First-principles data

Compound; Space group; Method; Result; experiment
BaTiF5; P212121; r2SCAN; calculated least direct gap 1.08 eV; -
NbBr3F6; #5; HSE06; calculated least direct gap 3.00 eV; -
Ga2BaSiTe6; #1; HSEsol; "calculated least direct gap 2.10 eV; density 5.43 g/cm³; energy above competing phases 18 meV/atom"; -
K2HgI4; P21; HSE06; calculated least direct gap 3.02 eV; -
CaLi2SiS4; #121; HSE06; calculated least direct gap 3.70 eV; -
Li2NiMnO4; P2/c; PBE; calculated least direct gap 1.04 eV; -
chalcopyrite InCuSe2; -; HSE06; calculated least direct gap 0.75 eV; band gap 1.02 eV (chalcopyrite, 300 K)
Li6SiS4I2; Cc; HSE06; calculated least direct gap 4.38 eV; -